Crystal; Case; Method; Remark; Result
Zn+Si co-substituted AlN in the zinc blende structure (cation site fractions: Zn 25%, Si 25%); cell and ions relaxed to zero stress, single Al24Zn12Si12N48 SQS cell; PBEsol; not checked against measurements; energy relative to the wurtzite phase 9.1 meV per formula unit
gaseous GeEt3⁺; singlet, cation of: triethylgermanium; ωB97X-D3(BJ); -; "Hirshfeld charge on the Ge atom 0.68 e; Hirshfeld charge on each ethyl ligand 0.11 e"